Simulation summary

H2O2 on unpassivated, bare Ni(111), undissociated, 1.20 molecules/nm²
functional: RPBE
remark: at best metastable, as a reacted form is lower in r2SCAN+rVV10
shortest bond from adsorbate O to surface Ni: 2.21 Å